Simulation summary

We ran MS2 on LaYAl2O6 (P4/mmm) and found that its electron effective mass is 0.49 mₑ. We ran r²SCAN on TaSbO5 (Pm) and found that its electron effective mass is 0.47 mₑ.